r2SCAN+rVV10 run on hexagonal Zr2GeTe (space group P6_3/mmc, No. 194), ISPIN = 1 finished: ρ = 7.08 g/cm^3, cohesive energy = 5.56 eV per atom, DOS(EF) = 0.201 per eV per atom
r2SCAN+rVV10 run on tetragonal Cd5OS4(100) surface (space group I-4m2, No. 119) finished: CBM depth below vacuum (semi-local functional) = 5.12 eV, semi-local DFT ionization potential (IP) = 6.27 eV
HSE06 run on rhombohedral BaCN2 finished: computed Eg^dir = 3.30 eV, bandgap calculated with spin–orbit coupling (SOC) = 3.28 eV, ρ = 3.63 g/cm^3, formation energy ΔEcp relative to the most competing phases = 61 meV per atom [experiment: BaCN2 (orthorhombic, Pn21a or Pnma): density = 3.11 g/cm³ (single crystal, X-ray density, X-ray diffraction)]
r2SCAN run on Zr2Ni3Ga5 (space group Cmc21) finished: net spin moment = 0.00 μB/atom
r2SCAN run on tetragonal AgAlTe2 (space group I-42d, No. 122) finished: r2SCAN high-frequency relative permittivity = 7.60
r2SCAN+U run on orthorhombic NaFeF3 (space group Pnma, No. 62) finished: ρ = 3.72 g/cm^3, formation energy ΔEcp relative to the most competing phases = -2 meV per atom
r2SCAN+rVV10 run on defect chalcopyrite HgGa2Se4 (space group I-4, No. 82), neutral Se vacancy, Se-rich conditions finished: defect formation energy = 2.13 eV
r2SCAN+rVV10, against HSE06's band edges run on rhombohedral Ga7Te10 (space group R32, No. 155), As at an interstitial site finished: EC − ED = 0.86 eV, energy of the defect's acceptor level (E_VBM = 0) = 0.73 eV, ionization energy of the deepest defect level, measured from the nearer band edge = 0.73 eV
r2SCAN run on Zr4InGe7 (space group I-4m2), neutral Zr vacancy finished: vacancy-induced change in total magnetic moment = 0.00 μ_B
r2SCAN run on hexagonal Ti2IrGa3 (space group P6_3/mmc, No. 194) finished: ρ = 8.91 g/cm^3, formation energy ΔEcp relative to the most competing phases = 19 meV per atom, cohesive energy = 4.82 eV per atom, DOS(EF) = 0.45 per eV per atom
a calculation of the electrons' pair interaction (RPA screening on LDA's bands, with Morel-Anderson retardation) run on rhombohedral V5Al2C3 (space group R-3m, No. 166) finished: renormalized Coulomb parameter μ* at a phonon frequency of 25 meV = 0.11
r2SCAN+rVV10 run on triclinic CoIn24As7Te24 (space group P1, No. 1) (remark: the magnetic order is undecided) finished: maximum local moment m_max = 1.89 μ_B, saturation magnetisation μ_0M_s = 0.01 T, energy by which FM order is favored over the best competing order = 0.0 meV per magnetic atom